First-principles data

DFT-PBEsol predicts that trigonal Sn<sub>2</sub>Si<sub>6</sub>C<sub>7</sub>Ge (P3m1) ((0001)-plane biaxial strain: -2%) has a perpendicular strain ε<sub>⊥</sub> along the (0001) normal of 7.101 %.
PBE+D3(BJ) predicts that hexagonal WS<sub>2</sub> (P6<sub>3</sub>/mmc) ((0001)-plane biaxial strain: -1%) has a perpendicular strain ε<sub>⊥</sub> along the (0001) normal of 0.335 %.
PBE+D3(BJ) gives WMoS3Se (P3m1) (-2% biaxial strain in the (0001) plane) a perpendicular strain ε<sub>⊥</sub> along the (0001) normal of 0.718 %.
DFT-PBEsol predicts that trigonal InGaAlN<sub>3</sub> (P3m1) ((0001)-plane biaxial strain: +0.75%) has a perpendicular strain ε<sub>⊥</sub> along the (0001) normal of -0.426 %.
PBE+D3(BJ) predicts that WMoS2Se2 (P-6m2) (+1.2% biaxial strain in the (0001) plane) has a perpendicular strain ε<sub>⊥</sub> along the (0001) normal of -0.416 %.
DFT-PBE predicts that rhombohedral ordered Si<sub>0.5</sub>Ge<sub>0.3</sub>Sn<sub>0.2</sub> (R3m) ((0001)-plane biaxial strain: +0.75%) has a perpendicular strain ε<sub>⊥</sub> along the (0001) normal of -0.284 %.
DFT-PBE gives rhombohedral InBP<sub>2</sub> (R3m) ((0001)-plane biaxial strain: -2.4%) a perpendicular strain ε<sub>⊥</sub> along the (0001) normal of 1.217 %.
DFT-PBE gives Hf2ZrNb2N5 (R-3m) (+2% biaxial strain in the (0001) plane) a perpendicular strain ε<sub>⊥</sub> along the (0001) normal of -2.222 %.
DFT (LDA) gives trigonal Ge<sub>5</sub>Si<sub>2</sub>C (P3m1) ((0001)-plane biaxial strain: +0.5%) a perpendicular strain ε<sub>⊥</sub> along the (0001) normal of -0.189 %.
DFT-PBE predicts that alpha-Si3N4 (P31c) (-1% biaxial strain in the (0001) plane) has a perpendicular strain ε<sub>⊥</sub> along the (0001) normal of 0.552 %.
r2SCAN+rVV10 predicts that rhombohedral Ge<sub>3</sub>Bi<sub>2</sub>Te<sub>6</sub> (R3m) ((0001)-plane biaxial strain: +1%) has a perpendicular strain ε<sub>⊥</sub> along the (0001) normal of -1.148 %.
DFT-PBE gives Ga2AlNAs2 (P3m1) (+1.5% biaxial strain in the (0001) plane) a perpendicular strain ε<sub>⊥</sub> along the (0001) normal of -0.748 %.
PBE+D3(BJ) gives NbWS4 (P-6m2) (+0.5% biaxial strain in the (0001) plane) a perpendicular strain ε<sub>⊥</sub> along the (0001) normal of -0.103 %.
DFT-PBEsol predicts that rhombohedral ordered Ga<sub>0.5</sub>Al<sub>0.5</sub>As (R3m) ((0001)-plane biaxial strain: -1.6%) has a perpendicular strain ε<sub>⊥</sub> along the (0001) normal of 0.828 %.
DFT-PBEsol gives rhombohedral ZrSn<sub>3</sub>S<sub>8</sub> (R-3m) ((0001)-plane biaxial strain: +1.5%) a perpendicular strain ε<sub>⊥</sub> along the (0001) normal of -0.706 %.
PBE+D3(BJ) gives trigonal VReS4 (P-3m1) (+1.5% (0001) biaxial strain) a perpendicular strain ε<sub>⊥</sub> along the (0001) normal of -0.726 %.
DFT-PBE predicts that trigonal ScYAl<sub>2</sub>O<sub>6</sub> (P-3m1) ((0001)-plane biaxial strain: -2%) has a perpendicular strain ε<sub>⊥</sub> along the (0001) normal of 2.039 %.
DFT-r2SCAN predicts that rhombohedral Ru<sub>2</sub>Co<sub>2</sub>NiSi<sub>10</sub> (R3m) ((0001)-plane biaxial strain: +3%) has a perpendicular strain ε<sub>⊥</sub> along the (0001) normal of -2.647 %.
DFT-PBE predicts that trigonal Hf<sub>3</sub>CN<sub>2</sub> (P-3m1) ((0001)-plane biaxial strain: -1.6%) has a perpendicular strain ε<sub>⊥</sub> along the (0001) normal of 1.089 %.
rev-vdW-DF2 gives rhombohedral ReAg<sub>2</sub>Cl<sub>6</sub> (R-3) ((0001)-plane biaxial strain: -0.8%) a perpendicular strain ε<sub>⊥</sub> along the (0001) normal of 0.680 %.
DFT-PBEsol gives trigonal MgCd<sub>2</sub>Te<sub>3</sub> (P3m1) ((0001)-plane biaxial strain: -1%) a perpendicular strain ε<sub>⊥</sub> along the (0001) normal of 0.854 %.
DFT-PBEsol gives trigonal TaSiC<sub>2</sub> (P3m1) ((0001)-plane biaxial strain: +1.2%) a perpendicular strain ε<sub>⊥</sub> along the (0001) normal of -0.652 %.
DFT-PBEsol predicts that hexagonal ordered Sn<sub>0.25</sub>Si<sub>0.25</sub>Ge<sub>0.5</sub> (P6<sub>3</sub>mc) ((0001)-plane biaxial strain: -0.8%) has a perpendicular strain ε<sub>⊥</sub> along the (0001) normal of 0.326 %.
DFT-PBEsol predicts that rhombohedral In<sub>2</sub>GaAlO<sub>6</sub> (R3) ((0001)-plane biaxial strain: -1.2%) has a perpendicular strain ε<sub>⊥</sub> along the (0001) normal of 1.084 %.
DFT-PBEsol gives InAlO3 (R3) (-1% biaxial strain in the (0001) plane) a perpendicular strain ε<sub>⊥</sub> along the (0001) normal of 0.666 %.
DFT-PBEsol gives rhombohedral IrCo (R-3m) ((0001)-plane biaxial strain: +1%) a perpendicular strain ε<sub>⊥</sub> along the (0001) normal of -0.488 %.
DFT-PBEsol gives α-quartz BeF<sub>2</sub> ((0001)-plane biaxial strain: -0.75%) a perpendicular strain ε<sub>⊥</sub> along the (0001) normal of 0.096 %.
DFT-PBEsol predicts that rhombohedral TiCrC<sub>2</sub> (R-3m) ((0001)-plane biaxial strain: +0.8%) has a perpendicular strain ε<sub>⊥</sub> along the (0001) normal of -0.499 %.
PBE+D3(BJ) gives rhombohedral ordered Mo<sub>0.25</sub>W<sub>0.75</sub>S<sub>2</sub> (R3m) ((0001)-plane biaxial strain: -1.5%) a perpendicular strain ε<sub>⊥</sub> along the (0001) normal of 0.760 %.
DFT-PBEsol predicts that rhombohedral HgZnSSe (R3m) ((0001)-plane biaxial strain: +2%) has a perpendicular strain ε<sub>⊥</sub> along the (0001) normal of -1.534 %.
DFT-PBE gives In2NAs (R3m) (+0.8% biaxial strain in the (0001) plane) a perpendicular strain ε<sub>⊥</sub> along the (0001) normal of -0.503 %.
DFT-PBEsol predicts that hexagonal CeYCo<sub>6</sub>B<sub>4</sub> (P6/mmm) ((0001)-plane biaxial strain: -1.5%) has a perpendicular strain ε<sub>⊥</sub> along the (0001) normal of 1.523 %.